* CaLa$_{2}$ZrO$_{6}$ (010) surface (P2$_{1}$/c, #14), slab thickness = 12.0 Å: MACE-MPA-0 (machine-learned potential) specific surface energy 0.9 J/m²
* Ca$_{2}$Pd$_{9}$Bi (P4/mmm, #123), neutral vacancy on the Pd sublattice ($\mathrm{V_{Pd}}$) (site 2 of 4), calculated in a cell of 24 atoms: HISS density of electronic states g(E) within roughly 0.4 eV on either side of the Fermi level 0.264 states/eV per atom
* Ta3MoC4 (Pm-3m): PET-MAD-S 1.6 (machine-learned potential) bulk modulus B 272 GPa
* ordered PbS$_{0.5}$Te$_{0.5}$ (P1, #1), Se-on-S substitution ($\mathrm{Se_{S}}$) (site 2 of 3), 1 in every 6 substituted: SevenNet-l3i5 (machine-learned potential) energy of substitution -0.1 eV
* YbAl$_{2}$Ge$_{2}$, (0001)-oriented film, roughly 14 Å in thickness, outermost Al sites occupied by Ga: HSE06 hybrid DFT (remark: doubtful) E$_{vac}$ − E$_{F}$ 4.5 eV
* Sb$_{6}$S$_{4}$Se$_{2}$Te$_{3}$ (Cm, #8): HSE12s computed lowest direct band-gap energy E$_{dir}$ 0.617 eV
* MgNbCo$_{2}$ (110) surface (Fm$\bar{3}$m, #225), slab thickness = 10.6 Å: PBEsol+DMFT highest long-lived on-site d-electron moment in the paramagnetic (PM) phase 0.359 μB, maximum short-time (τ = 0) d-shell moment 1.806 μB, m*/m$_{band}$ 1.526
* Ge$_{2}$Si$_{2}$C (100) surface (Imm2, #44), slab thickness = 7.1 Å: OFR2 (remark: doubtful: it includes the strain energy of another functional's geometry) specific surface energy 1.3 J/m²
* MnPt$_{9}$Sn$_{2}$ (P4/mmm, #123): DFT (PBEsol) density of electronic states g(E) within roughly 0.4 eV on either side of the Fermi level 0.633 states/eV per atom, spin polarisation in the vicinity of the Fermi level 23.99 %, maximum site-projected spin moment 3.888 μB
* TlP$_{5}$ (Pmc2$_{1}$, #26), Se-on-P substitution ($\mathrm{Se_{P}}$) (site 4 of 8), 1 in every 20 substituted: DFT (PBEsol) energy of substitution 0.2 eV
* famatinite-type Cu$_{3}$SbSe$_{4}$, Te-on-Sb substitution ($\mathrm{Te_{Sb}}$), 1 in every 4 substituted: r2SCAN meta-GGA density of electronic states g(E) within roughly 0.4 eV on either side of the Fermi level 0.368 states/eV per atom
* K2Y4Cu4Se9 (C2/m), neutral Cu interstitial, 38-atom cell, from the pure elements: HSE06 hybrid DFT (remark: doubtful: it includes the strain energy of another functional's geometry) energy of formation 1.7 eV
* VSn$_{2}$ (0001) surface (P6$_{2}$22, #180), slab thickness = 7.3 Å: HSE12 computed energy band gap 0.0 eV
* CaScCu$_{2}$Ge$_{2}$ (P$\bar{3}$m1, #164): MS1 density of electronic states g(E) within roughly 0.4 eV on either side of the Fermi level 0.339 states/eV per atom
* Sr$_{4}$Cu$_{3}$Ga (Pmm2, #25), neutral vacancy on the Sr sublattice ($\mathrm{V_{Sr}}$) (next to 6 Cu, 1 Ga and 6 Sr), calculated in a cell of 32 atoms: HSE06 hybrid DFT density of electronic states g(E) within roughly 0.4 eV on either side of the Fermi level 0.551 states/eV per atom
* SnS (001) surface (P4/nmm, #129), slab thickness = 5.7 Å: MACE-MPA-0 (machine-learned potential) specific surface energy 0.0 J/m²